{"compound": "monoclinic YScTa2Ir4Sb3P", "space_group": "Pm", "method": "TPSS", "remark": "doubtful: it includes the strain energy of another functional's geometry", "formation energy referenced to the Pm phases of YScTa2Ir4Sb4 and YScTa2Ir4P4 [meV/atom]": 27.40}